r²SCAN+rVV10 gives the Al (111)/wurtzite-structured BeO (10−10) interface (remark: this method failed a lab check: a work of adhesion's change between two substrates) a work of interfacial separation per unit area of 0.41 J/m^2, an interfacial work of adhesion (bounded above by 2γ of the metal) of 0.41 J/m^2 and a contact angle (CA) of 127 deg.

r²SCAN+rVV10 gives a TaRu (111)/Sc<sub>2</sub>Si<sub>2</sub>O<sub>7</sub> (010) junction (remark: this method failed a lab check: work of separation) an interface separation energy of 2.52 J/m^2.